1. hexagonal Ga$_{2}$Pd$_{4}$HfSc (space group P$\bar{6}$m2), tungsten dopant on a hafnium site, 1 in 4: r²SCAN substitution energy 3.37 eV
2. LaRuNiAs2 (space group P4/nmm), (100) surface, 4.2 Å film: r²SCAN surface formation energy 1.19 J/m^2
3. tetragonal PdSrSb (100) (space group I4$_{1}$md), 11.2 Å film: r²SCAN average nearest-neighbor distance 2.831 Å, film thickness measured between the outermost atomic centers 9.557 Å, minimum atomic pair distance r$_{min}$ 2.566 Å
4. Ca2AgAuAs2 (space group P-6m2), (11-20) surface, 8.8 Å film: HSE06 theoretical band gap 1.10 eV